Computed values

| compound | symmetry | method | maximum magnetic moment on an individual atom [μ_B] | saturation magnetization [T] | modulus of the electron spin polarization P(EF) [%] | energy gain of the FM state over the most stable alternative spin configuration [meV per magnetic atom] |
|---|---|---|---|---|---|---|
| EuRhIn2 | Cmcm | r²SCAN | 6.73 | 0.88 | 39 | 6 |
| MnPdSi | P-62m | GGA-PBE | 3.21 | 0.86 | 54 | 67 |
| Nb3V3O13 | Cm | r²SCAN | 1.01 | 0.17 | 71 | 0.0 |
| ThVB4 | Cmmm | r2SCAN+rVV10 | 0.97 | 0.00 | 0.0 | -53 |